DFT results

- ZrO$_{2}$ in the tetragonal P42/nmc phase with 6.25% lanthanum and 6.25% niobium substitution on the cation sublattice, stress-free, one quasi-random Zr28La2Nb2O64 cell: r²SCAN+rVV10 mean q$_{B}$(La) 2.16 e, mean q$_{B}$(Zr) 2.69 e, mean q$_{B}$(Nb) 2.83 e, mean q$_{B}$(O) -1.33 e
- m-zirconia, V$_{O}$–F$_{O}$, charge 0, spin 1/2, on the O site with 4 Zr at a mean 2.21 Å and the O site with 3 Zr at a mean 2.09 Å, about C1 symmetry, nucleus: Zr with 6 O at 2.09 to 2.26 Å, 3.34 Å from the atom with the most spin: DD-PBE0 on HSE06 geometries (remark: hardly checked against measurements for such a metal; the orbital term is left out, and may be large; the isotropic part lacks core polarization) axial hyperfine parameter b of ⁹¹Zr (defined by A∥ = a + 2b) -6.45 MHz
- reaction Ti(CH3)Cl3* + SiH3* → Ti(CH3)Cl2* + SiH3Cl* on Si-terminated C49-TiSi2(021) (axes a < c < b): harmonic transition-state theory on optB88-vdW//rev-vdW-DF2 (remark: the same calculation in rev-vdW-DF2 missed its lab check on barriers; the barrier may be too low, as DFT didn't follow the whole path; DFT didn't follow the whole path) log₁₀(k$_{1}$/s⁻¹), forward step, per site with θ = 1 for each adsorbed reactant, T = 200 °C -2.6, log₁₀(k$_{1}$/s⁻¹), forward step, per site with θ = 1 for each adsorbed reactant, T = 300 °C -0.3, log₁₀(k$_{1}$/s⁻¹), forward step, per site with θ = 1 for each adsorbed reactant, T = 400 °C 1.3
- clean Mo(110) surface, reaction MoO2Cl2 → MoOCl2* + O* at a full inhibitor layer of 1-hexyne (bound by BuCCH → C6H9* + ½ H2; 5.9 per nm²), less one molecule per cell,, 1.54 nm² cell, gas at 10 Pa: transition-state theory on r²SCAN+rVV10 (remark: not checked against measurements; from a constrained structure, not a true saddle; other bonds change too; the top may be a constrained point on the way into the layer; with estimated vibrations) Arrhenius activation energy of the reaction from the adsorbed state at 400 °C 0.34 eV, log10 of the frequency factor for reaction of the adsorbed molecule in s⁻¹ at 400 °C 12.2, log10 of the forward rate constant from the adsorbed state (s⁻¹) at 400 °C 9.7, log10 k$_{r}$ (reverse reaction, k$_{r}$ in s⁻¹) at 400 °C -13.2, base-10 logarithm of the reactive sticking coefficient, 400 °C -3.1
- α-cristobalite SiO2(101) with 2.4 OSiMe3 and 2.4 OH per nm², C atom (in a molecule with no bond to the surface; bonded to 2 O and C) of intact adsorbed acetic acid, coverage 0.61 per nm²: r²SCAN ΔSCF on r²SCAN+rVV10 geometries (remark: not checked against measurements; one of several forms of this termination; at best metastable, as a reacted form is lower) initial-state contribution to the C 1s core-level shift relative to C bonded to 2 O and C in gas-phase AcOH 0.18 eV
- bare cubic TaN(100), distorted, O atom (bonded to H and C, and to Ta of the surface) of intact adsorbed HCOOH, coverage 0.65 per nm²: PBEsol ΔSCF on r²SCAN+rVV10 geometries (remark: not checked against measurements; the thin slab distorts; the surface is metastable, as it has a lower form; the slab is probably too thin, so it may be 0.4 eV off; at best metastable, as a reacted form is lower) ΔBE(O 1s) vs. O bonded to H and C in HCOOH(g), bare-surface work function added -3.74 eV
- amorphous Si$_{3}$N$_{4}$ with 4.3 NH$_{2}$ and 4.3 NH per 100 Å² of surface, reaction N-H* + HfCl4 → N-HfCl3* + HCl at a full inhibitor layer of acetic acid (bound by AcOH + NH2* → C2H3O2* + NH3; 4.3 per nm²), 1.16 nm² cell: optB88-vdW//r²SCAN+rVV10 (remark: not checked against measurements; its edge-sharing tetrahedra may be unusually reactive; one patch of a glass that a learned potential made; the slab has a lower form) energy of the transition state with respect to the separated reactants 0.35 eV, energy barrier with respect to the adsorbed state 2.10 eV, transition-state energy difference between the inhibited and uninhibited surfaces (inhibited − uninhibited, each at its best site) 1.57 eV, reaction energy from the separated reactants to the adsorbed products 0.29 eV, energy of the separated products relative to the separated reactants 0.34 eV
- Pt(CH$_{3}$)(CO) adsorbate on Pt(111): rev-vdW-DF2 (remark: this method missed its lab check) formation energy referenced to solid Pt and gas-phase CH$_{4}$, H$_{2}$O and H$_{2}$ 1.95 eV